an In vacancy near the interface of Al2O3 on In0.5Ga0.5As(110) (2.6 Å into the In0.5Ga0.5As from interface 2, the lower (110) face of In0.5Ga0.5As against Al2O3, at a site bonded to 4 As) was studied in TASK (remark: one site in one model; shallow levels aren't counted; includes a wider rearrangement of the stack; the defect moves or rebonds away from this site; a charge may be bound only by the small cell), where its stable charge state q at EF = EV (In0.5Ga0.5As) equals -1 e and its thermodynamically stable charge state at EF = E_CBM in In0.5Ga0.5As equals -3 e. Within r²SCAN, Y at an Ni site in a-Ni50Zr50 (site-averaged) (remark: not checked against measurements; a learned potential made the glass; only 1 site gave a value; sites were chosen for an easy hop of the host's atom) is found to have a binding energy to a neighboring Ni vacancy (positive = attractive) of 0.20 eV and a hopping barrier to a neighbouring vacant Ni site of 0.17 eV. Within optB88-vdW on rev-vdW-DF2 geometries, an ordered monolayer of the alcohol C8H18O (R-OH → RO* + H*, R = octyl, H* on a surface anion) on α-Al2O3 (surface orientation (1-102), no adsorbates) (coverage 4.11 molecules nm⁻², 1 per surface cell) (remark: not checked against measurements) is found to have a ΔE_rxn per molecule (vs uncoated surface + gas, negative if favourable) of -2.76 eV. An ordered monolayer of the alcohol C12H26O (R-OH → RO* + ½ H2, R = dodecyl) on clean (100) facet of TiN (coverage 3.74 molecules nm⁻², 1 per surface cell) was studied in rev-vdW-DF2, where its number of gauche dihedrals in the tail chains equals 0 per cell, its mean molecule–substrate bond count equals 1 per molecule and its O_ads–Ti_surf bond distance equals 1.84 Å. Within r²SCAN, an H atom (neighbours Zn at 1.60 Å (which has 3 O), Zn at 1.87 Å (4 O); nearest O at 2.43 and 2.51 Å) at an O vacancy holding two H (charge 0; as two H on metals; the missing O was bonded to 2 In and 2 Zn; nearest metals In at 2.2 Å, In at 2.2 Å, Zn at 2.4 Å, Zn at 3.1 Å and Zn at 3.1 Å) in non-crystalline In–Ga–Zn oxide with [In]:[Ga]:[Zn] = 2:1:3 (remark: such values missed their lab check, which had only other elements; a learned potential made the glass) is found to have a C_Q (e²qQ/h) of ²H of 0.051 MHz and an electric field gradient asymmetry parameter of 0.56. Pb on Al sites at the Σ9 (221)[1-10] STGB in fcc Al (GB doped with 1 Pb per 0.48 nm², tension along z (GB normal) at 0 K, εxx = εyy = 0, 80-site bicrystal, min. width 5.6 Å, inter-GB distance 14 Å, εzz referred to the undoped bicrystal length, σzz > 0 for tension) was studied in r²SCAN, where its normal stress at 0% strain equals -1.9 GPa and its normal stress at 3% strain equals 1.5 GPa. Within harmonic transition-state theory on RPBE//rev-vdW-DF2, the elementary step CH3OH* → CH3* + OH* on Mo(110) at an I precoverage of 6.2 nm⁻² (cell cross-section 1.12 nm^2) (remark: only an estimate, as no saddle converged; the reactant is unbound in this method, so this means little) is found to have a log10 kf(200 °C) in s⁻¹ of 3.6, a log10 kf(300 °C) in s⁻¹ of 5.5 and a log10 kf(400 °C) in s⁻¹ of 6.8. An In atom (bonded to 5 O; to 7 O without the defect; 2.70 Å from the defect) at an O vacancy (charge +2; the missing O was bonded to 1 In and 2 Ga; nearest metals Ga at 2.6 Å, In at 2.7 Å, In at 2.9 Å, Ga at 2.9 Å and Ga at 3.5 Å) in amorphous In-Ga oxide (In:Ga = 2:1) was studied in LAK on r2SCAN geometries (remark: such values missed their lab check, which had only other elements; a learned potential made the glass; includes a lasting rearrangement of the glass), where its indium-115 quadrupolar coupling C_Q equals 248 MHz. Within PBEsol ΔSCF on r2SCAN geometries, an O atom (bonded to 3 Al at 1.76 to 1.83 Å; 2.5 Å from the defect's centre; 3.3 Å into the amorphous Al2O3 from the electrode's outer plane) at an O vacancy (3.7 Å into the amorphous Al2O3 from the electrode's outer plane) in a stack of a-Al2O3 between two Mo(110) contacts (6.2 extra O/nm²) (remark: atoms' shifts narrowly missed their lab check; one small model of the interface; the stack has a lower, rebuilt form) is found to have an O 1s core-level shift (CLS) referenced to the same atom in the defect-free cell of -0.14 eV, an initial-state contribution to the O 1s core-level shift relative to the same atom without the defect of 0.14 eV and a final-state term of ΔEB(O 1s) relative to the same atom in the defect-free model of -0.28 eV. Within r2SCAN molecular dynamics, the recoil ejection of SiHF from the surface of slab of Si0.5Ge0.5(100)-(2×1) with each dimer atom capped by a single H and HF subsequently added at an areal density of 3.3 nm⁻² (single 5.479 eV recoil event, entire SiHF fragment knocked perpendicularly away from the surface, initially held by 2 Si–Ge bonds with its Si atom 3.13 Å lower than the highest atom, lateral cell area 1.22 nm², 0 K) is found to have a SiHF kinetic energy perpendicular to the surface at 212.54 fs of 0.17 eV, a SiHF kinetic energy perpendicular to the surface at 275.54 fs of 0.15 eV and a SiHF kinetic energy perpendicular to the surface at 340.04 fs of 0.14 eV. Substitutional W on the Si site at the Si core of a Lomer dislocation in SiC (F-43m) (Burgers vector 1/2⟨110⟩, line along ⟨110⟩, glide plane (001), core structure: 5/7 ring, one defect per 12.3 Å of line) was studied in r²SCAN (remark: not checked against measurements; the crystal between the cell's cores is strongly sheared), where its Fermi level above the bulk VBM at which the defect at the core changes between charge states +2 and +1 equals 0.82 eV, its Fermi level above the bulk VBM at which the defect at the core changes between charge states +1 and 0 equals 1.28 eV, its (+2/+1) transition level above the bulk valence band maximum for the defect in bulk material equals 0.81 eV and its (+1/0) transition level above the bulk valence band maximum for the defect in bulk material equals 1.39 eV. Within r2SCAN+rVV10, wurtzite Al0.67Sc0.33N with Y on 16.7% of the cation sites ((0001) film at +3% biaxial strain, one quasi-random Al24Sc16Y8N48 cell, lowest unconstrained path found for polarization reversal in 48 formula units) (remark: not checked against measurements) is found to have a polarization reversal barrier of 22.7 meV per formula unit. Within PBEsol + harmonic transition-state theory on rescaled r2SCAN geometries and vibrations, Br diffusing interstitially in Cu (Fm-3m) (Br kicks out Cu and occupies its site during migration, P_Br2 = 1 bar, extrapolated from infinite dilution, ignoring compound phases) (remark: not checked against measurements; the small cell strains the interstitial, raising its energy; the small cell strains the saddle, raising its energy; one saddle of the network is mostly a move of host atoms, with an assumed prefactor; one hop wasn't confirmed by a DFT saddle, so a barrier may be higher) is found to have a base-10 logarithm of the permeability in atoms per meter per second at 100 °C of -59.4, a base-10 logarithm of the permeability in atoms per meter per second at 400 °C of -24.9 and a base-10 logarithm of the permeability in atoms per meter per second at 800 °C of -8.8. the Rh-doped (10-12)[1-210] symmetric tilt GB in hcp Ru (one solute per 0.69 nm² of boundary area) was studied in RPBE (remark: only its sign in r2SCAN was checked against measurements), where its free-surface minus interface segregation energy per solute atom (Rice-Wang, negative = embrittling), with the most stable site on either fracture surface equals -0.33 eV. the second transition state in the aqueous cleavage of the Si-N bond of SiCl(OH)2-NHSiH3 (a cluster model of nitride with leftover Cl) by F⁻ with NH4⁺ (3 further explicit waters, etchant at 1 mol/L, its parts already together, associative path; at this point: H transfer) was studied in ωB97M-V/SMD//B3LYP-D4, where its Si(central)–N(leaving) Wiberg index equals 0.52, its IAO partial charge of the central Si equals 1.74 e and its leaving N atom charge (IAO) equals -1.04 e. Within PBEsol on rescaled r2SCAN geometries, cleavage through a sheet of Pd on Co sites in the (111) plane of CoSi2 (Fm-3m) (fluorite-type structure, 2.05 Pd per nm² or 1 per 4 primitive cells of the plane, neutral cell, cut between atomic planes 1.53 Å apart, with Si outermost on both sides) (remark: not checked against measurements) is found to have a segregation energy per Pd atom from the bulk to the relaxed fracture surface (negative for an embrittler) of -0.62 eV, a relative change in relaxed work of separation with respect to the pure crystal of -5.9 % and an ideal work of separation to form two relaxed surfaces of 3.22 J/m^2. Within one-shot HSE06 on r2SCAN+rVV10 orbitals and geometries, a vacuum-separated HfO2 (100) slab containing 6 cation planes and constructed from the antipolar orthorhombic structure (space group Pbca) (Miller indices referred to a 10.0 × 5.2 × 5.0 Å cell, 1 HCl adsorbed per 26 Å² surface cell on each side) (remark: not checked against measurements; the bare film is only metastable) is found to have an adsorption energy per HCl relative to the bare film (negative if favorable) of -1.917 eV. the loss of one H atom from adsorbed NH3 to the Rh(211) surface, leaving NH2* and H*, at a NH precoverage of 9.4 per nm² (cell cross-section 1.07 nm^2) was studied in harmonic transition-state theory on RPBE//rev-vdW-DF2, where its log10 kf(200 °C) in s⁻¹ equals -2.1, its log10 kf(300 °C) in s⁻¹ equals 0.3, its log10 kf(400 °C) in s⁻¹ equals 1.9, its log10 of the backward rate constant in site⁻¹ s⁻¹ at 300 °C and unit coverages equals 5.6 and its log10 γ (reaction probability per gas-phase collision with the surface, no blocking by the layer, 300 °C) equals -13.6. Within HSE06-D3(BJ)//r2SCAN+rVV10, the etch step (*N)Si(OH)3 + H2O(g) + H2O(g) → *NH + H2O(g) + Si(OH)4(g) (H2O breaking the last Si-N back bond, with a second H2O as the proton's relay; once the site has reacted with 2 H2O) on β-Si3N4(0001) with 6.0 NH2 and 6.0 NH per nm² (1.50 nm² cell) (remark: not checked against measurements) is found to have an E_coads (both molecules before reaction, negative when bound) of -1.21 eV, a ΔE_rxn with reactants and products at infinite separation of 0.01 eV, a reaction energy from separated reactants to adsorbed products of -1.50 eV and a total desorption energy of the two gaseous products of 1.51 eV. Mg on Zn's site next to N on O's site in InGaZnO4 (P2/m) (with its cations ordered, on the O site with 2 Ga + 2 Zn neighbours at a mean 1.99 Å, net spin 2 μB at charge +3 and 1 μB at charge +2, in a metastable form at charge +3) was studied in HSE (remark: one charge is never the lowest (negative U); the pair isn't bound at some charges; such energies were too low in their lab check), where its vertical PL energy, conduction band electron captured by the defect at q = +3 equals 0.70 eV and its vertical photoionization energy for hole emission from charge state +3 equals 2.32 eV. Within r2SCAN+rVV10, a surface O atom (bonded to Si, and to Hf of the adsorbate; accepting an H bond from N; 0.3 Å below the adsorbate-free surface's top heavy atom) beside intact adsorbed HfI4 on amorphous Si2N2O (NH2: 1.7 nm⁻², OH: 3.4 nm⁻², NH: 3.4 nm⁻²) (0.85 nm⁻² coverage) (remark: one small patch, and a learned potential made the glass; the surface is metastable, as it has a lower form; a bond of the surface opens) is found to have an internuclear distance of the oxygen-silicon bond of 1.61 Å, a substrate–adsorbate bond distance d(O–Hf) of 2.03 Å and a d(H···A) of the H-bond accepted from N of 1.88 Å. Within r2SCAN-D4//ωB97X-D3(BJ), the reactant complex of the gas-phase ligand exchange NbCp(CO)4 + AlCl3 → NbCl(CO)4 + AlCpCl2 (spin multiplicity 1) (remark: not checked against measurements) is found to have a H(298 K) − ΣH(free reactants, 298 K) of -73.4 kJ/mol. Within r²SCAN, an extra Y atom in amorphous SiOₓ with x = 1.5 (charge +1, Fermi level at mid-gap, mean over cells' lowest sites) (remark: not checked against measurements; the glass is a bond-switching model; the glass settled further in some cells) is found to have an insertion energy relative to bulk Y of -0.15 eV and an incorporation energy relative to an isolated Y atom of -4.26 eV. Within r²SCAN, a Ga atom (with a share of the trapped electrons; neighbours O at 1.88, 1.90 and 2.01 Å; nearest metal Ga at 2.64 Å; 1.57 Å from the defect) at an O vacancy (charge 0; the missing O was bonded to 1 In and 2 Ga; nearest metals Ga at 1.6 Å, Ga at 1.6 Å, In at 2.3 Å, Ga at 3.5 Å and Ga at 3.8 Å) in non-crystalline In–Ga–Zn oxide with [In]:[Ga]:[Zn] = 2:3:1 (remark: not checked against measurements; a learned potential made the glass; with the core hole its sign may differ) is found to have an initial-state Ga 1s core-level binding energy shift relative to the Ga average in the defect-free film of 0.58 eV and a ΔEB(Ga 1s, initial state) with respect to the same site in the defect-free cell of 0.15 eV. Within GGA-PBEsol, the band of the bend of CH bonded to two C and Ru (the 3rd highest in wavenumber of 3 such; 5 modes per cell) at the reacting site before the step O-H* + O-Ru(EtCp)* → (O)2Ru* + EtCpH (earlier: Ru(EtCp)(dmpd) binds at O-H and loses dmpd as Hdmpd; dmpd = 2,4-dimethylpentadienyl) on a-SiO2 (4.1 OH/nm²) (supercell cross-section 1.5 nm²) (remark: not checked against measurements; one small patch, and a learned potential made the glass) is found to have an IR intensity per cell from the dynamic dipole normal to the surface of 7.4 km/mol. GaN (P63mc) with Bi on 1.39% of the N sites (6.1×10²⁰ cm⁻³) (periodic array of neutral dopants, at the undoped r2SCAN lattice, no spin-orbit coupling) was studied in LAK on r2SCAN geometries (remark: the same calculation in HSE06 missed its lab check; other states lie between the host-like edges), where its computed ΔEg on doping (host-like band edges) equals 0.099 eV. Within r²SCAN, an O atom (bonded to 2 Ga and 2 Zn at 1.87 to 2.25 Å) in a-GaZnO (Ga:Zn = 1:2) (defect-free, melt-quenched sample 7) (remark: such values missed their lab check; a learned potential made the glass) is found to have a nuclear quadrupole coupling constant C_Q of ¹⁷O of -3.98 MHz and an electric field gradient asymmetry parameter of 0.58. Within PBEsol on r2SCAN+rVV10 geometries, (111)-oriented polar orthorhombic Hf0.5Zr0.5O2 (space group Pca2_1) between short-circuited (0001)-oriented ruthenium electrodes (6 cation planes thick, ordered alloy, hcp Ru strained to fit the film, abrupt single-domain model, polarization counted from cubic fluorite, with Sn in place of all the outermost cations at its top interface, polarized away from the top interface) (remark: not checked against measurements; the film became distorted at an interface) is found to have an internal electric field along the film normal (positive along the polarization) of -2.4 MV/cm. Within harmonic transition-state theory on rev-vdW-DF2, the dissociation of adsorbed CH3NCH2 into adsorbed CH3NCH and H on Pt(111) (remark: this method missed its lab check on barriers) is found to have a log10 kf(200 °C) in s⁻¹ of 8.4, a log10 kf(300 °C) in s⁻¹ of 9.3, a log10 kf(400 °C) in s⁻¹ of 10.0, a log10 of the backward rate constant in site⁻¹ s⁻¹ at 300 °C and unit coverages of 4.6 and a log10 of the reactive sticking coefficient at 300 °C of 0.0. Within PBEsol ΔSCF on r2SCAN+rVV10 geometries, a C atom (in C3H7O; bonded to H, O and 2 C) of reacted iPrOH (split into C3H7O (on Ti) and H (on Ti)) on clean (0001) surface of titanium (0.84 nm⁻² coverage) (remark: its lab check passed, but had no case like this; other products may be lower) is found to have an EB(C 1s) (EF = 0, calibrated to one experimental line) of 286.73 eV. Within PBEsol with a finer k-mesh on r2SCAN+rVV10 geometries, a shorted capacitor of polar (Pca21) Hf0.5Zr0.5O2 (001) on Ti-ended TiN(111) and under Au(111) (8 cation planes thick, ordered alloy, rock-salt TiN and fcc Au strained to fit the film, abrupt single-domain model, polarization counted from cubic fluorite) (remark: not checked against measurements; an electrode reconstructed) is found to have an energy difference between polarization states (up minus down) of -1.63 J/m^2. Disorder due to antisite defects in Ru2Al3 (I4/mmm) (chemical long-range order 0.50 (1 ordered, 0 random), spin-polarized from a ferromagnetic start) was studied in GGA-PBEsol (remark: a cell changed shape, which a film might not allow; relaxed without spin), where its typical nearest-neighbor distance d(Ru–Ru) equals 2.73 Å, its typical nearest-neighbor distance from Ru to Al equals 2.50 Å and its typical nearest-neighbor distance d(Al–Al) equals 2.64 Å.